| crystal | functional | work of interfacial separation [J m⁻²] | shortest distance across the interface [Å] | interface dipole potential step ΔV [eV] |
|---|---|---|---|---|
| CuCl(110) on BaSrTi2O6(110) [perovskite (100)] | r²SCAN+rVV10 | 0.670 | 1.82 | 2.64 |
| AlP(110) on tetragonal PbTiO3(100) | r²SCAN+rVV10 | 1.25 | 1.80 | 1.38 |